PET-OMAD-S (machine-learned potential) gives MgHgCdS$_3$ (Imm2) a formation energy of -0.7 eV/atom.

HSE predicts that B$_5$P$_3$NSb (R3m) (remark: doubtful: it includes the strain energy of another functional's geometry) has a formation energy of 0.0 eV/atom.

r2SCAN+rVV10 gives ZnGe$_4$O$_9$ (C2) a formation energy of -1.7 eV/atom.

r²SCAN gives chromium phosphide (Cmcm) a formation energy of -0.1 eV/atom. When CrP (Pnma) is measured, the formation enthalpy is -106.7 kJ/mol (298 K, relative to red phosphorus).

r2SCAN+D4 gives silver gallium telluride (R-3m) a formation energy of -0.2 eV/atom. When AgGaTe2 (I-42d) is measured, the formation enthalpy is -140.2 kJ/mol.

PBEsol+D3(BJ) gives Ag4Cu4BiSb3 (P-43m) (remark: doubtful: it includes the strain energy of another functional's geometry) a formation energy of 0.1 eV/atom.

SCAN+rVV10 predicts that AsInO$_3$ (Pna2$_1$) (remark: doubtful: it includes the strain energy of another functional's geometry) has a formation energy of -1.6 eV/atom.

HSE predicts that Sr$_2$Ru$_4$Si$_2$AsP (Amm2) has a formation energy of -0.9 eV/atom.

GGA-PBEsol gives SrZn$_2$PbTeSe$_3$ (Pm) a formation energy of -0.8 eV/atom.

r²SCAN gives SrLa$_2$Se$_4$ (Fd-3m) a formation energy of -2.3 eV/atom.

HSE gives KNaPbHgCl$_6$ (R3) a formation energy of -1.3 eV/atom.

HSE gives K$_2$CdBr$_3$Cl (Cm) a formation energy of -1.6 eV/atom.

HSE gives Sc$_4$Fe$_3$Ru (Im-3m) (remark: doubtful: the cell isn't fully relaxed) a formation energy of -0.2 eV/atom.

GGA-PBEsol gives PbCdSe$_2$ (R3m) a formation energy of -0.4 eV/atom.

RPA@r2SCAN predicts that CaAl$_2$C$_2$ (P-3m1) has a formation energy of -0.4 eV/atom.

r2SCAN+D3(BJ) predicts that magnesium metagermanate (P2$_1$/m) has a formation energy of -2.3 eV/atom. In experiments on MgGeO3 (phase not stated), the formation enthalpy is -1208.3 kJ/mol (298 K).